formula	symmetry	system	functional	V/N [Å³ per atom]
trigonal Ni7PtSn8	P-3m1, trigonal	-2.25% axial strain in the [1-100] direction	CHGNet 0.3.0 (machine-learned potential)	17.9